First-principles data

Within RPA+ on HSE06's orbitals, F migration by the vacancy mechanism in YOF (rhombohedral, charge +1) (remark: not checked against measurements) is found to have a migration barrier (one hop, over the shortest distance, 2.58 Å) of 0.13 eV.
A (0001)-oriented surface of titanium vanadium indium carbide TiVInC in P3̄m1, trigonal (In termination above Ti) was studied in r²SCAN, where its work function equals 4.01 eV.
FeCo6Al5 in Cmmm was studied in r²SCAN, where its formation energy equals -0.46 eV per atom.
Be₂SSe(102) surface in I4̄2d, tetragonal (Be2SSe termination above Be2SSe, from the bulk band edges) was studied in r²SCAN, where its electron affinity equals 3.13 eV.